Task: estimate the PBE result for Ca2MgTl3 (P4/mmm).
Answer: volume 28.0 Å^3/atom

Q: What does r²SCAN give for half-Heusler LiMgP (F-43m)?
A: The volume is 18.0 Å^3/atom.

Task: estimate the r²SCAN result for ThIrP (P63/mmc).
Answer: volume 20.0 Å^3/atom

Q: What does r2SCAN+U give for O3-LiFeO2?
A: The volume is 9.2 Å^3/atom.